Relaxed structures from a DFT study of CH3NCHC(CH2)OH adsorbed on Ni/Si-terminated NiSi(010) (axes b < a < c)

They can include metastable forms and reference structures, such as a clean host or a free molecule. Learned potentials proposed many of the starting structures, and made any amorphous part.

A slab (C4H7NNi40OSi40), relaxed in rev-vdW-DF2 with the first 32 atoms held:
93
Lattice="11.2008 0 0 -5.6004 10.3126 0 0 0 22.5" pbc="T T F"
Ni 1.742 0.04 6
Ni 7.342 0.04 6
Si -0.473 0.931 6
Si 5.128 0.931 6
Ni 1.058 2.618 6
Ni 6.659 2.618 6
Si 3.273 3.509 6
Si 8.873 3.509 6
Ni 1.742 5.196 6
Ni 7.343 5.196 6
Si -0.473 6.087 6
Si 5.128 6.087 6
Ni 1.058 7.774 6
Ni 6.659 7.774 6
Si -2.328 8.666 6
Si 3.273 8.666 6
Si 2.328 1.647 7.682
Si 7.928 1.647 7.682
Ni -1.058 2.538 7.682
Ni 4.542 2.538 7.682
Si 0.473 4.225 7.682
Si 6.073 4.225 7.682
Ni -1.742 5.117 7.682
Ni 3.858 5.117 7.682
Si -3.273 6.803 7.682
Si 2.328 6.803 7.682
Ni -1.058 7.695 7.682
Ni 4.542 7.695 7.682
Si 0.473 9.382 7.682
Si 6.073 9.382 7.682
Ni -1.742 10.273 7.682
Ni 3.858 10.273 7.682
Si -0.417 0.961 9.289
Ni 1.078 2.644 9.341
Ni 6.631 2.63 9.35
Si 8.873 3.552 9.343
Si 5.153 6.064 9.337
Si 3.214 8.666 9.305
Ni 1.777 0.055 9.363
Ni 7.305 0.063 9.369
Si 5.083 0.95 9.387
Si 3.291 3.485 9.379
Ni 1.743 5.187 9.378
Ni 7.344 5.206 9.371
Si -0.479 6.081 9.374
Ni 1.032 7.782 9.361
Ni 6.686 7.775 9.383
Si -2.313 8.677 9.363
Ni 4.535 7.679 10.902
Ni 3.868 10.309 10.858
Si 7.973 1.701 10.964
Ni -1.063 2.553 10.96
Si 0.465 4.215 11.048
Si 6.029 4.179 11.031
Ni 3.857 5.077 11.024
Si 2.4 6.798 10.98
Ni -1.062 7.698 11.049
Si 0.427 9.4 11.046
Si 5.996 9.417 10.955
Si 2.306 1.645 11.072
Ni -1.681 5.133 11.127
Si -3.234 6.782 11.074
Ni -1.732 10.283 11.137
Ni 4.483 2.506 11.167
Ni 7.455 0.094 12.436
Ni 1.606 0.07 12.534
Ni 7.316 5.18 12.532
Ni 1.705 5.289 12.541
Ni 6.546 7.822 12.454
Ni 1.238 7.88 12.485
Ni 0.979 2.627 12.591
Ni 6.707 2.625 12.553
Si 5.19 6.039 12.633
Si -2.519 8.657 12.62
Si 3.388 8.726 12.622
Si 10.662 0.877 12.668
Si 3.096 3.52 12.726
Si 8.819 3.457 12.654
Si 5.293 0.864 12.762
Si -0.371 6.275 12.758
N -1.042 6.838 14.352
C -1.685 8.152 14.363
C 4.662 0.305 14.651
H 3.606 0.606 14.687
C -0.726 9.207 14.77
H 0.396 7.768 14.981
H -2.576 8.177 15.016
O 0.469 8.779 15.107
H -2.592 5.647 15.209
H 5.308 0.894 15.313
H -0.945 4.968 15.312
C -1.526 5.9 15.37
H -1.41 6.325 16.381

A slab (C4H7NNi40OSi40), relaxed in rev-vdW-DF2 with the first 32 atoms held:
93
Lattice="11.2008 0 0 -5.6004 10.3126 0 0 0 22.5" pbc="T T F"
Ni 1.742 0.04 6
Ni 7.342 0.04 6
Si -0.473 0.931 6
Si 5.128 0.931 6
Ni 1.058 2.618 6
Ni 6.659 2.618 6
Si 3.273 3.509 6
Si 8.873 3.509 6
Ni 1.742 5.196 6
Ni 7.343 5.196 6
Si -0.473 6.087 6
Si 5.128 6.087 6
Ni 1.058 7.774 6
Ni 6.659 7.774 6
Si -2.328 8.666 6
Si 3.273 8.666 6
Si 2.328 1.647 7.682
Si 7.928 1.647 7.682
Ni -1.058 2.538 7.682
Ni 4.542 2.538 7.682
Si 0.473 4.225 7.682
Si 6.073 4.225 7.682
Ni -1.742 5.117 7.682
Ni 3.858 5.117 7.682
Si -3.273 6.803 7.682
Si 2.328 6.803 7.682
Ni -1.058 7.695 7.682
Ni 4.542 7.695 7.682
Si 0.473 9.382 7.682
Si 6.073 9.382 7.682
Ni -1.742 10.273 7.682
Ni 3.858 10.273 7.682
Ni 1.734 0.067 9.342
Si -0.435 6.071 9.327
Ni 6.644 7.781 9.335
Si -2.369 8.688 9.298
Ni 7.351 0.057 9.362
Si -0.49 0.933 9.372
Si 5.114 0.952 9.351
Ni 1.046 2.622 9.385
Ni 6.657 2.629 9.362
Si 3.269 3.524 9.358
Si 8.862 3.506 9.354
Ni 1.759 5.21 9.361
Ni 7.333 5.199 9.398
Si 5.133 6.071 9.351
Ni 1.089 7.79 9.385
Si 3.276 8.688 9.352
Ni -1.048 7.701 10.874
Si 7.937 1.623 11.047
Ni 4.508 2.536 11.024
Si 0.423 4.238 11.008
Ni -1.74 5.127 11.018
Si -3.24 6.855 11.013
Ni 4.548 7.68 10.985
Si 6.107 9.35 11.009
Si 0.415 9.429 10.992
Ni -1.771 10.266 11.02
Si 2.329 1.621 11.06
Ni -1.103 2.536 11.06
Si 6.031 4.223 11.071
Ni 3.89 5.136 11.076
Si 2.381 6.816 11.081
Ni 3.917 10.252 11.127
Ni 7.281 0.07 12.546
Ni 1.02 2.647 12.521
Ni 1.666 5.236 12.545
Ni 7.333 5.278 12.521
Ni 1.005 7.852 12.49
Ni 6.628 2.625 12.564
Si 3.132 3.505 12.626
Si -0.35 0.862 12.686
Si 5.148 0.887 12.713
Si 8.724 3.521 12.651
Si -0.457 6.137 12.651
Ni 6.747 7.877 12.659
Si -2.225 8.558 12.654
Si 3.181 8.672 12.696
Ni -3.769 10.305 12.671
Si 5.224 6.174 12.772
C 5.675 8.695 14.141
N -5.326 10.152 14.056
C 4.236 8.196 14.271
C 4.302 6.662 14.384
H 3.298 6.217 14.471
H 6.245 8.348 15.027
H 0.795 1.556 15.18
C 0.576 0.491 15.348
H 4.892 6.377 15.275
O 3.666 8.824 15.446
H 2.733 8.548 15.518
H 1.46 0.016 15.805
H 10.915 0.381 16.023

A slab (C4H7NNi40OSi40), relaxed in rev-vdW-DF2 with the first 32 atoms held:
93
Lattice="11.2008 0 0 -5.6004 10.3126 0 0 0 22.5" pbc="T T F"
Ni 1.742 0.04 6
Ni 7.342 0.04 6
Si -0.473 0.931 6
Si 5.128 0.931 6
Ni 1.058 2.618 6
Ni 6.659 2.618 6
Si 3.273 3.509 6
Si 8.873 3.509 6
Ni 1.742 5.196 6
Ni 7.343 5.196 6
Si -0.473 6.087 6
Si 5.128 6.087 6
Ni 1.058 7.774 6
Ni 6.659 7.774 6
Si -2.328 8.666 6
Si 3.273 8.666 6
Si 2.328 1.647 7.682
Si 7.928 1.647 7.682
Ni -1.058 2.538 7.682
Ni 4.542 2.538 7.682
Si 0.473 4.225 7.682
Si 6.073 4.225 7.682
Ni -1.742 5.117 7.682
Ni 3.858 5.117 7.682
Si -3.273 6.803 7.682
Si 2.328 6.803 7.682
Ni -1.058 7.695 7.682
Ni 4.542 7.695 7.682
Si 0.473 9.382 7.682
Si 6.073 9.382 7.682
Ni -1.742 10.273 7.682
Ni 3.858 10.273 7.682
Si 5.19 0.923 9.304
Ni 1.023 2.63 9.349
Si 3.21 3.539 9.28
Ni 1.725 5.225 9.343
Ni 7.374 5.208 9.349
Si 5.137 6.129 9.334
Si -2.353 8.64 9.341
Ni 1.714 0.032 9.386
Ni 7.374 0.041 9.355
Si -0.491 0.927 9.373
Ni 6.697 2.638 9.374
Si 8.898 3.523 9.37
Si -0.491 6.077 9.379
Ni 1.063 7.783 9.39
Ni 6.658 7.788 9.373
Si 3.293 8.668 9.378
Ni 4.531 2.569 10.829
Si 2.402 1.679 10.945
Ni -1.745 10.262 10.911
Si 0.483 4.223 11.048
Si 6.03 4.284 10.961
Ni 3.872 5.133 10.95
Si -3.234 6.749 11.044
Si 2.348 6.797 11.042
Ni -1.067 7.668 11.031
Si 0.41 9.407 11.008
Si 7.942 1.621 11.069
Ni -1.076 2.552 11.072
Ni 4.505 7.693 11.109
Si 6.045 9.356 11.093
Ni 3.875 10.276 11.108
Ni -1.691 5.077 11.155
Ni 6.516 2.67 12.431
Ni 1.824 0.113 12.487
Ni 1.239 2.693 12.513
Ni 6.683 7.742 12.547
Ni 1.063 7.85 12.518
Ni 7.15 0.123 12.593
Si -0.289 1.029 12.617
Si 4.988 1 12.623
Ni 1.825 5.2 12.566
Ni 7.317 5.163 12.568
Si -2.413 8.631 12.639
Si 3.395 3.476 12.666
Si 5.191 6.006 12.682
Si -0.303 6.078 12.692
Si 3.16 8.75 12.721
Si 8.715 3.368 12.771
C 9.998 1.371 14.395
N 9.254 2.628 14.356
C 3.859 9.162 14.62
C 9.12 0.239 14.707
H 7.849 1.577 14.71
H 4.935 8.961 14.665
O 7.832 0.551 14.803
H -0.324 1.402 15.061
H 3.266 8.509 15.271
C -1.62 3.557 15.448
H -0.576 3.915 15.38
H -2.285 4.431 15.389
H 9.433 3.071 16.427

A slab (C4H7NNi40OSi40), relaxed in rev-vdW-DF2 with the first 32 atoms held:
93
Lattice="11.2008 0 0 -5.6004 10.3126 0 0 0 22.5" pbc="T T F"
Ni 1.742 0.04 6
Ni 7.342 0.04 6
Si -0.473 0.931 6
Si 5.128 0.931 6
Ni 1.058 2.618 6
Ni 6.659 2.618 6
Si 3.273 3.509 6
Si 8.873 3.509 6
Ni 1.742 5.196 6
Ni 7.343 5.196 6
Si -0.473 6.087 6
Si 5.128 6.087 6
Ni 1.058 7.774 6
Ni 6.659 7.774 6
Si -2.328 8.666 6
Si 3.273 8.666 6
Si 2.328 1.647 7.682
Si 7.928 1.647 7.682
Ni -1.058 2.538 7.682
Ni 4.542 2.538 7.682
Si 0.473 4.225 7.682
Si 6.073 4.225 7.682
Ni -1.742 5.117 7.682
Ni 3.858 5.117 7.682
Si -3.273 6.803 7.682
Si 2.328 6.803 7.682
Ni -1.058 7.695 7.682
Ni 4.542 7.695 7.682
Si 0.473 9.382 7.682
Si 6.073 9.382 7.682
Ni -1.742 10.273 7.682
Ni 3.858 10.273 7.682
Si -0.426 0.956 9.303
Si 8.872 3.54 9.341
Si -0.441 6.064 9.333
Ni 1.053 7.785 9.331
Si -2.351 8.695 9.318
Si 3.231 8.659 9.326
Ni 1.767 0.062 9.373
Ni 7.32 0.058 9.377
Si 5.09 0.938 9.396
Ni 1.083 2.634 9.353
Ni 6.627 2.627 9.357
Si 3.289 3.494 9.392
Ni 1.751 5.205 9.39
Ni 7.331 5.199 9.363
Si 5.121 6.076 9.356
Ni 6.656 7.777 9.371
Ni -1.052 7.702 10.899
Ni 3.888 10.295 10.899
Si 7.994 1.704 10.957
Ni -1.052 2.548 10.984
Si 0.483 4.199 11.04
Si 6.002 4.198 11.025
Si -3.23 6.779 11.014
Ni 4.517 7.683 10.971
Si 6.018 9.392 10.987
Si 2.311 1.613 11.104
Ni -1.688 5.13 11.056
Ni 3.817 5.124 11.059
Si 2.319 6.864 11.083
Si 0.473 9.357 11.057
Ni -1.7 10.245 11.141
Ni 4.472 2.512 11.176
Ni 7.46 0.127 12.421
Ni 6.725 2.657 12.524
Ni 7.338 5.187 12.505
Ni 6.616 7.78 12.471
Ni 0.983 2.626 12.61
Ni 1.626 5.299 12.6
Si 5.207 6.04 12.65
Si -2.429 8.533 12.625
Ni -3.918 10.3 12.563
Si -0.453 0.84 12.669
Si 5.302 0.904 12.739
Si 8.846 3.482 12.669
Si 3.078 3.55 12.717
Si -0.492 6.287 12.66
Ni 1.143 7.92 12.717
Si 3.336 8.736 12.663
N -1.406 7.533 13.971
C -0.13 8.111 14.438
H 3.704 0.076 14.582
C 4.781 0.289 14.56
H -3.1 6.492 14.699
C 0.032 9.447 14.838
C -2.216 7.013 15.101
H 0.421 7.395 15.066
H 5.039 1.109 15.244
H 1.846 9.095 15.371
O 1.166 9.795 15.484
H -1.613 6.304 15.689
H -2.544 7.845 15.745

A slab (C4H7NNi40OSi40), relaxed in rev-vdW-DF2 with the first 32 atoms held:
93
Lattice="11.2008 0 0 -5.6004 10.3126 0 0 0 22.5" pbc="T T F"
Ni 1.742 0.04 6
Ni 7.342 0.04 6
Si -0.473 0.931 6
Si 5.128 0.931 6
Ni 1.058 2.618 6
Ni 6.659 2.618 6
Si 3.273 3.509 6
Si 8.873 3.509 6
Ni 1.742 5.196 6
Ni 7.343 5.196 6
Si -0.473 6.087 6
Si 5.128 6.087 6
Ni 1.058 7.774 6
Ni 6.659 7.774 6
Si -2.328 8.666 6
Si 3.273 8.666 6
Si 2.328 1.647 7.682
Si 7.928 1.647 7.682
Ni -1.058 2.538 7.682
Ni 4.542 2.538 7.682
Si 0.473 4.225 7.682
Si 6.073 4.225 7.682
Ni -1.742 5.117 7.682
Ni 3.858 5.117 7.682
Si -3.273 6.803 7.682
Si 2.328 6.803 7.682
Ni -1.058 7.695 7.682
Ni 4.542 7.695 7.682
Si 0.473 9.382 7.682
Si 6.073 9.382 7.682
Ni -1.742 10.273 7.682
Ni 3.858 10.273 7.682
Si 5.147 0.91 9.34
Si 3.213 3.503 9.306
Si 5.188 6.118 9.285
Ni 1.028 7.787 9.346
Ni 6.682 7.8 9.345
Si 3.268 8.705 9.337
Ni 1.743 0.039 9.387
Ni 7.341 0.05 9.366
Si -0.473 0.928 9.365
Ni 1.033 2.626 9.351
Ni 6.682 2.619 9.382
Si 8.889 3.518 9.364
Ni 1.703 5.215 9.379
Ni 7.38 5.209 9.361
Si -0.512 6.101 9.385
Si -2.308 8.649 9.38
Ni 3.865 5.152 10.843
Ni 4.529 2.522 10.915
Si 2.379 1.663 11.011
Si 5.994 4.259 10.953
Si 2.374 6.868 10.961
Ni 4.537 7.708 10.957
Si 0.429 9.338 11.031
Si 6.06 9.371 11.046
Ni -1.747 10.246 11.035
Si 7.962 1.624 11.069
Ni -1.061 2.536 11.051
Si 0.452 4.213 11.067
Ni -1.718 5.116 11.132
Si -3.284 6.791 11.07
Ni 3.916 10.287 11.094
Ni -1.111 7.663 11.16
Ni 1.874 5.259 12.445
Ni 7.323 0.023 12.53
Ni 1.695 0.123 12.541
Ni 6.548 2.668 12.463
Ni 7.209 5.219 12.531
Si 5.201 0.879 12.638
Ni 1.255 2.719 12.578
Si 8.684 3.496 12.619
Si 3.416 3.591 12.634
Ni 1.118 7.789 12.557
Ni 6.578 7.774 12.579
Si -0.298 6.034 12.744
Si 5.06 6.024 12.66
Si 3.233 8.622 12.66
Si -2.51 8.67 12.711
Si -0.384 1.11 12.756
N 10.062 1.607 14.277
C 9.561 2.948 14.398
H 1.226 4.341 14.552
C -0.945 5.416 14.598
C -0.672 4.002 14.681
H -2.013 5.667 14.665
O 0.594 3.596 14.784
H 8.664 3.029 15.04
H -0.335 6.015 15.288
H 4.809 10.1 15.259
C 10.018 0.79 15.482
H 8.978 0.677 15.842
H -0.574 1.227 16.294
